Calculated properties

Formula	Symmetry	Method	Formation energy [eV/atom]
orthorhombic Rh3Ru5	Amm2	MACE-MPA-0 (machine-learned potential)	0.02
CaLaCuGa	F-43m	PET-OMat-S (machine-learned potential)	-0.34